Au2BiGaO4 [P-3m1, No. 164]
functional: r2SCAN
volume: 15 Å³/atom

Ca2SbTaO6 [I4/m, No. 87]
functional: MACE-MPA-0 (machine-learned potential)
volume: 14 Å³/atom